{"formula": "MoGeSi", "sg": "Imm2", "case": "on the lattice of TiGeSi", "xc": "BEEF-vdW", "computed band-gap energy [eV]": 0.00}
{"formula": "CaCo2O6", "sg": "P-31m, no. 162", "case": "uniaxially strained by +2.25% along [11-20]", "xc": "HSE", "remark": "doubtful: the cells may be in different spin or electronic states, so their differences needn't come from the stated change", "computed band-gap energy [eV]": 0.83}
{"formula": "Ag3Al4Au", "sg": "P4/mmm, no. 123", "xc": "LDA", "computed band-gap energy [eV]": 0.00}
{"formula": "Co4N", "sg": "Pm-3m", "xc": "GGA-PBEsol", "computed band-gap energy [eV]": 0.00}
{"formula": "Cd4MnSe2Te3", "sg": "Imm2, no. 44", "xc": "HSE", "remark": "not the ground state", "computed band-gap energy [eV]": 1.25}
{"formula": "TiZr2Zn3", "sg": "P4/mmm", "xc": "LDA", "computed band-gap energy [eV]": 0.00}
{"formula": "Bi3O8Sb", "sg": "P-1, no. 2", "xc": "r²SCAN", "computed band-gap energy [eV]": 2.11}
{"formula": "RbK2NbO4", "sg": "I-42m", "xc": "HSE", "computed band-gap energy [eV]": 5.16}